Compound	Space group	Functional	Estimated energy separation from the Ce³⁺ 5d state to the conduction band minimum [eV]
K2TlGdI6	P21/c, No. 14	PBEsol, at the ground state's structure	0.80